When AlAsBeCaSi [No. 156] (gap: own, wavelength: 365, period: 100, width: 30, height: 150) is calculated with Meep, on r²SCAN, the wire grid polarizer contrast ratio at 365 nm is 48.3 dB and the transmittance of the wire-grid polariser at a wavelength of 365 nm is 55 %.